Computed values

| Crystal | Space group | Case | Functional | Remark | Result |
|---|---|---|---|---|---|
| Hf3TiC2N2 | C2/m, monoclinic | neutral hafnium vacancy (site 3 of 4), 48 atoms per supercell | SG4 | - | electronic density of states near the Fermi level (within about 0.4 eV) 0.238 states/eV per atom |
| CaCo2As2 | P4/nmm | - | HISS | - | computed E_gap 0.00 eV |
| BaRhPt2Ga4 | R-3m | - | r2SCAN | - | a 4.267 Å; cell length c 29.20 Å |
| Al2SiS | I-42d, tetragonal | - | PBEsol | - | frequency of the lowest Γ-point optical mode (negative values denote imaginary frequencies) 108.8 1/cm |
| BaSnS3 | Pnma, orthorhombic | (001)-oriented surface, 14.5 Å slab | MS0 | doubtful: it includes the strain energy of another functional's geometry | E_surf 0.58 J m-2 |
| YAg6Al4 | P-6m2, hexagonal | substitutional cadmium on the silver site (11-fold site), 1/18 substitution | mBEEF | doubtful: it includes the strain energy of another functional's geometry | energy of substitution 0.32 eV |
| Y3IrAl3SnGe | P3, trigonal | neutral yttrium vacancy, 27 atoms per supercell | r2SCAN+D3(BJ) | - | electronic density of states near the Fermi level (within about 0.4 eV) 0.230 states/eV per atom |
| ordered CoGa0.8Al0.2 | P4/mmm, tetragonal | (110)-oriented surface, 8.0 Å slab | HSE06 | - | electron work function 4.78 eV |
| Hf2TaGe2 | P4/mbm, tetragonal | (100)-oriented surface, 10.3 Å slab | GAM | - | electron work function 3.87 eV |
| TiNb2Mo3 | Amm2, orthorhombic | (010)-oriented surface, 4.6 Å slab | PET-MAD-S 1.6 (machine-learned potential) | - | E_surf 2.49 J m-2 |
| In3Ga3As2Sb4 | C222, orthorhombic | - | HSE12s | - | electronic density of states near the Fermi level (within about 0.4 eV) 0.342 states/eV per atom |
| half-Heusler ErNiSb | F-43m, cubic | (110)-oriented surface, 4.4 Å slab | PET-OMat-S (machine-learned potential) | - | E_surf 1.13 J m-2 |